Computed values

| compound | space group | system | observed | method | remark | result |
|---|---|---|---|---|---|---|
| RuCaP | #129 | - | - | GGA-PBEsol | - | N(E) within ~0.4 eV of E_F 0.597 states/eV per atom; highest phonon frequency at q = 0 for the cell used in the calculation 360.0 cm-1 |
| Pt6TiZn | #123 | - | - | SevenNet-0 (machine-learned potential) | - | lowest zone-center optical phonon frequency (negative if imaginary) 57.75 cm-1 |
| Zr2MoAu | P4/mmm | - | - | HSE06 | - | bulk modulus 146 GPa |
| SnRuMg | #47 | - | - | GGA-PBEsol | - | N(E) within ~0.2 eV of E_F 0.471 states/eV per atom; average Fermi velocity 6.431 10⁵ m/s; modulus of rigidity (Hill average) 54.72 GPa; VRH-averaged elastic modulus E 139.1 GPa; ν_H 0.271; isotropic aggregate V_P 5.097 km s⁻¹ |
| TiCaO3 | #148 | - | TiCaO3 (perovskite, Pnma): refractive index 2.34 (natural mineral) | HSE06+BSE | - | lowest direct exciton binding energy 0.952 eV; lowest bright exciton energy 4.483 eV; n at 589 nm including e–h interaction 2.197 |
| Hg4PbS5 | #44 | - | - | r²SCAN | without LO-TO splitting | highest phonon wavenumber at q = 0 (without LO–TO splitting) 267 cm-1 |
| TaTiC2 | P4/mmm | - | - | GGA-PBEsol | - | (ρλ)_ab 9.479 10⁻¹⁶ Ω m²; c-axis resistivity–mean free path product 9.410 10⁻¹⁶ Ω m² |
| Cd3MgSe4 | #215 | - | - | PET-MAD-S 1.6 (machine-learned potential) | - | direction-averaged lattice contribution to the thermal conductivity at room temperature 5.884 W/m-K; orientation-averaged phonon thermal conductivity at room temperature for isotopically pure material 6.005 W/m-K |
| Mg3STe2 | #44 | - | - | r2SCAN+rVV10 | - | heat of formation -1.22 eV atom⁻¹ |
| Ga2Al3N5 | I4/mmm | - | - | GGA-PBEsol | - | average volume per atom 8.8 Å^3/atom |
| H4GeNCl3 | R3 | at 2 GPa | - | HSE06+D3 | - | a 7.059 angstrom; cell parameter along the c axis 9.707 angstrom; mass density 2.343 g cm⁻³; average nearest-neighbor distance 1.611 angstrom; shortest Ge–neighbor distance in the first coordination shell 2.382 angstrom; longest Ge bond length in the first coordination shell 2.382 angstrom |
| In5PtBa | #123 | - | - | HSE06 | without LO-TO splitting | highest phonon wavenumber at q = 0 (without LO–TO splitting) 150 cm-1 |
| Mo2Ru2CN | Imm2 | - | - | HSE12s+SOC | - | theoretical bandgap energy 0.00 eV |
| Cu2Ni | #139 | -0.8% strain applied along the [110] axis | - | HSE06 | - | average volume per atom 11.4 Å^3/atom |
| Hf4N | #65 | - | - | r²SCAN | - | mass density 13.05 g cm⁻³; average nearest-neighbor distance 2.228 angstrom; a 7.478 angstrom; b 7.599 angstrom; cell parameter along the c axis 3.261 angstrom; average distance from the Hf site to the atoms in its nearest-neighbour shell 2.233 angstrom |
| Sn2SSe3 | #12 | - | - | rVV10 | - | mass density 5.335 g cm⁻³; average nearest-neighbor distance 2.719 angstrom; a 13.75 angstrom; b 3.887 angstrom; cell parameter along the c axis 13.44 angstrom; interaxial angle β in the conventional cell 118.7 deg |